Calculated properties

Task: estimate the r²SCAN+U result for Na₄NiOF₄ in No. 59.
Answer: D_calc 3.54 g/cm3 and E_compound − E_competing phases 69 meV/atom

Q: What does r2SCAN give for Ti3Fe4Co8 in Pm-3m?
A: The cell volume per atom is 12.6 Å3/atom.

In the lab, MgCr2O4 (Fd-3m) shows an ordered moment of 2.63 μB (for Cr, 4.2 K).
Task: estimate the r2SCAN result for MgCr2O4 in Fd-3m.
Answer: maximum local magnetic moment 2.41 μB, μ_0M_s 0.00 T and energy of the lowest non-ferromagnetic order relative to the ferromagnetic state -38 meV per magnetic atom

Task: estimate the r2SCAN result for iron(III) antimonate in No. 13.
Answer: computed E_g^dir 1.98 eV

Task: estimate the r2SCAN result for Y3Mn3Ga2Si in P-62m.
Answer: maximum local magnetic moment 3.90 μB, μ_0M_s 0.00 T, modulus of the electron spin polarization P(E_F) 0.0 % and energy of the lowest non-ferromagnetic order relative to the ferromagnetic state -152 meV per magnetic atom

Task: estimate the r²SCAN+rVV10 result for YThAsTe₂ in No. 160.
Answer: cell volume per atom 33.1 Å3/atom

Q: What does PBE give for FeSnSe2 in P21/c?
A: The heat of formation is -0.33 eV per atom.

Task: estimate the r²SCANh result for K2NiF4-type Ba₂ZrS₄.
Answer: computed E_g^dir 1.62 eV, D_calc 4.19 g/cm3 and E_compound − E_competing phases -9 meV/atom

Task: estimate the r2SCAN result for Si2O3Br2 in R3.
Answer: total magnetic moment per atom 0.00 Bohr magnetons per atom

Task: estimate the PBE result for MgHfPt₂Sb₂ in No. 122.
Answer: cell volume per atom 21.7 Å3/atom

Q: What does r2SCAN give for MnFe₃N₄ in No. 156?
A: The maximum local magnetic moment is 3.19 μB, the μ_0M_s is 0.00 T and the modulus of the electron spin polarization P(E_F) is 0.0 %.

Task: estimate the PBE result for HfFe₅ in No. 216.
Answer: maximum local magnetic moment 2.90 μB, μ_0M_s 1.57 T, modulus of the electron spin polarization P(E_F) 20 % and energy of the lowest non-ferromagnetic order relative to the ferromagnetic state 132 meV per magnetic atom